Q: What does r2SCAN give for VCr₂ (Fd3̄m)?
A: The ΔEf is 0.2 eV/atom.

Task: estimate the PBEsol result for RaGa₂H₆ (R3m).
Answer: ΔEf -0.1 eV/atom

Task: estimate the HSE06 result for Zr₄CN₃ (P2/m).
Answer: ΔEf -1.6 eV/atom

Task: estimate the PBEsol result for SrBaCu2As2 (P-3m1).
Answer: ΔEf -0.8 eV/atom

Q: What does LDA give for LaFBrI (R3m)?
A: The ΔEf is -2.9 eV/atom.

Task: estimate the HSE06 result for CdHgSeTe (P3m1).
Answer: ΔEf -0.5 eV/atom

Task: estimate the r2SCAN result for Ti₃Ta₂NbW₃Al₃ (Imm2).
Answer: ΔEf -0.2 eV/atom

Q: What does BEEF-vdW give for SnSeS4 (P2/m)?
A: The ΔEf is -0.1 eV/atom.

Q: What does LDA give for MgCd2ZnO4 (Pmm2) (remark: doubtful: it includes the strain energy of another functional's geometry)?
A: The ΔEf is -1.7 eV/atom.

Q: What does PET-MAD-S 1.6 (machine-learned potential) give for RuRh3 (I4/mmm)?
A: The ΔEf is 0.0 eV/atom.

Task: estimate the HSE06 result for InGa5BP7 (R3m).
Answer: ΔEf -0.3 eV/atom

Q: What does PBEsol give for HfTi₃Ge₂C₆ (P3m1)?
A: The ΔEf is 0.1 eV/atom.